DFT results

Formula	Symmetry	Method	Magnetic moment [μB per atom]
Th$_8$Zn$_5$Ga$_3$Si$_{10}$	P3m1, #156	r²SCAN	0.00
Mg$_2$InPN$_4$	I$\bar{4}$2m, #121	r2SCAN+rVV10	0.00